Task: estimate the DD-PBE0 on HSE06 geometries result for the Al-H pair (Al(Zr)–H(i)) in ordered Hf0.5Zr0.5O2 (Pc, No. 7) (polar orthorhombic phase, Hf and Zr in alternate (001) planes, charge +1, spin 1/2, about C1 symmetry, nucleus: Zr with 7 O at 2.04 to 2.25 Å, 2.04 Å from the atom with the most spin) (remark: a lower, rearranged state exists; the isotropic part lacks core polarization).
Answer: ⁹¹Zr anisotropic hyperfine coupling constant b (A∥ = a + 2b) 0.60 MHz